First-principles data

Task: estimate the RPBE result for S substituting for Mo at the coincidence interface of tetragonal MoSi2(110) with N-terminated wurtzite AlN(000-1) (one solute atom per 0.71 nm², with AlN strained -2.8% and -3.1% to fit a 4:9 surface-cell match at 0.1° rotation) (remark: not checked against measurements; an idealized interface, with no sites tried inside the AlN; the solute relaxes over 1 Å off that site).
Answer: energy of the solute at its most stable segregation site minus that on a substitutional site in bulk MoSi2 -3.49 eV

Task: estimate the r2SCAN result for B substituting for Si at the coincidence interface of tetragonal MoSi2(110) with Si-terminated 3C-SiC(111) (solute in place of Si, 1.0 Å away from the interface plane, areal density one solute per 0.71 nm², 4:9 cell matching, rotation angle 0.1°, SiC in-plane strains of -2% and -2.3%) (remark: not checked against measurements; an idealized interface, with no sites tried inside the SiC).
Answer: segregation energy relative to a substitutional site in bulk MoSi2 (negative = favorable segregation) -0.08 eV

Task: estimate the PBEsol result for substitutional Mo on Si sites at the (112)[1-10] symmetric tilt grain boundary of C11b-MoSi2 (one antisite atom per 0.82 nm²) (remark: not checked against measurements; the antisite atom relaxes over 1 Å off that site).
Answer: energy of the solute at its most stable segregation site minus that on a substitutional site in bulk MoSi2 -2.72 eV

Q: What does r2SCAN give for Si-site P at the commensurate tetragonal MoSi2(110)/TiN(111) heterointerface, Ti-terminated on the TiN side (on the most open Si position, 1 solute per 0.71 nm², 4:9 surface-cell ratio, 0.1° in-plane rotation, TiN under 0.9% and 0.6% strain) (remark: not checked against measurements; an idealized interface, with no sites tried inside the TiN)?
A: The segregation energy relative to a substitutional site in bulk MoSi2 (negative = favorable segregation) is -0.21 eV.

Task: estimate the r2SCAN result for As substituting for Si at the coincidence interface of tetragonal MoSi2(110) with β-Si3N4(0001) (one solute atom per 0.53 nm², with Si3N4 strained 3.1% and 2.8% to fit a 3:1 surface-cell match at 29.9° rotation) (remark: not checked against measurements; an idealized interface, with no sites tried inside the Si3N4).
Answer: energy of the solute at its most stable segregation site minus that on a substitutional site in bulk MoSi2 -0.98 eV

Q: What does r2SCAN give for Mo on the Si site at the coincidence interface between tetragonal MoSi2(110) and Ta-terminated TaN(0001) in the WC structure (substituting on the most open Si site, one antisite atom per 0.71 nm², matched at 4:9 surface cells, rotated by 0.1°, TaN strained by 2.8% and 2.5%) (remark: not checked against measurements; an idealized interface, with no sites tried inside the TaN)?
A: The segregation energy relative to a substitutional site in bulk MoSi2 (negative = favorable segregation) is -2.79 eV.

Task: estimate the RPBE result for B substituting for Si at the metastable form of the coincidence interface of tetragonal MoSi2(110) with O-terminated α-quartz SiO2(0001) (one solute atom per 1.59 nm², with SiO2 strained 4.4% and 4% to fit a 9:7 surface-cell match at 19° rotation) (remark: not checked against measurements; an idealized interface, with no sites tried inside the SiO2; the partner has distorted; the clean interface may be only metastable; the solute relaxes over 1 Å off that site).
Answer: energy of the solute at its most stable segregation site minus that on a substitutional site in bulk MoSi2 -1.21 eV

Q: What does RPBE give for Cl substituting for Si at the coincidence interface of tetragonal MoSi2(110) with Ti(0001) (Γ = 1/0.71 atoms/nm², 4:9 interface supercell, twisted by 0.1°, Ti lattice strained 2.8% and 2.5%) (remark: not checked against measurements; an idealized interface, with no sites tried inside the Ti; a lower structure may exist; a lower, rearranged form isn't counted)?
A: The energy of the solute at its most stable segregation site minus that on a substitutional site in bulk MoSi2 is -1.67 eV.

Task: estimate the r2SCAN result for Mo substituting for Si at the coincidence interface of tetragonal MoSi2(110) with Ru(0001) (substituting on the most compressed Si site, one antisite atom per 1.24 nm², matched at 7:19 surface cells, rotated by 4.2°, Ru strained by 1.6% and 1.3%) (remark: not checked against measurements; an idealized interface, with no sites tried inside the Ru).
Answer: segregation energy relative to a substitutional site in bulk MoSi2 (negative = favorable segregation) -2.25 eV

Task: estimate the r2SCAN result for S substituting for Mo at the coincidence interface of tetragonal MoSi2(110) with bcc Ta(110) (substituting on the most compressed Mo site, one solute atom per 1.06 nm², matched at 3:7 surface cells, rotated by 24.7°, Ta strained by 1.4% and -3.1%) (remark: not checked against measurements; an idealized interface, with no sites tried inside the Ta).
Answer: segregation energy relative to a substitutional site in bulk MoSi2 (negative = favorable segregation) -0.45 eV

Q: What does r²SCAN+rVV10 give for Mo substituting for Si at the coincidence interface of tetragonal MoSi2(110) with two sheets of graphene (substituting on the most compressed Si site, one antisite atom per 0.71 nm², matched at 4:13 surface cells, rotated by 13.9°, graphene strained by 2.1% and 1.8%) (remark: not checked against measurements; an idealized interface, with no sites tried inside the graphene)?
A: The segregation energy relative to a substitutional site in bulk MoSi2 (negative = favorable segregation) is -0.99 eV.